Calculated properties

GGA-PBEsol run on wurtzite AlN with Mg on 16.7% of the cation sites and Si on 16.7% of the cation sites, stress-free, one quasi-random Al32Mg8Si8N48 cell, single domain (remark: the same calculation in r2SCAN+rVV10 missed its lab check) finished: piezoelectric constant d33 = 6.5 pm/V, piezoelectric constant d31 = -2.7 pm/V, piezoelectric constant d15 = -3.3 pm/V, piezoelectric constant d33,f of a clamped film (along c) = 4.72 pm/V